We ran DD-r2SCANH on BaSr5O6 (P-62m) and found that its calculated band gap is 5.5 eV.